Computed values

Formula & Space group & Case & Method & Remark & Result \\
\hline
trigonal GeSi$_{11}$ & No. 156 & - & r²SCAN & - & softest optical mode frequency at q = 0 (negative if unstable) 64.00 cm-1; orientation-averaged phonon thermal conductivity at 300 K 73.63 W/m·K; κ$_{lat}$ ⊥ c at 300 K 91.04 W/m·K; lattice thermal conductivity (κ$_{xx}$ + κ$_{yy}$ + κ$_{zz}$)/3 at 300 K with one isotope per element 80.59 W/m·K \\
tetragonal CaRhN & No. 131 & - & HSE & - & K$_0$ 110 GPa \\
orthorhombic FeRu$_3$Ga$_{12}$ & No. 38 & +1.2% equibiaxial strain in (001) & r²SCAN & - & volume per atom 17.3 A^3/atom \\
trigonal In$_3$AlAs$_4$ & No. 156 & -0.75% equibiaxial strain in (0001) & r2SCAN+D3(BJ)-ATM & - & strain energy 1.297 meV atom⁻¹; mean biaxial stress (tension positive) -1.049 GPa \\
RuRh2Pt & I4/mmm & - & r²SCAN & - & ρ$_{ph}$(300 K) in the ab plane 7.452 μΩ·cm; 300 K lattice-scattering resistivity along c 11.04 μΩ·cm; λ 0.421; mean free path of electrons at 300 K 6.247 nm \\
tetragonal In$_4$AlN$_5$ & No. 119 & - & PET-OMat-S (machine-learned potential) & - & C44 86.79 GPa; Poisson's ratio ν$_H$ in the Hill approximation 0.293; calculated Vickers hardness (empirical relation) 9.428 GPa; longitudinal wave speed c$_L$ in a polycrystal 5.856 km/s; shear sound speed (polycrystalline) 3.167 km/s; Debye temperature derived from elastic moduli 428.2 K \\
tetragonal Ca$_2$Pb$_3$Bi$_2$O$_2$ & No. 115 & - & HSE12s & without LO-TO splitting & highest optical phonon frequency at Γ 327 cm-1 \\
AgGeP & R3m & - & HSE & without LO-TO splitting & highest optical phonon frequency at Γ 428 cm-1 \\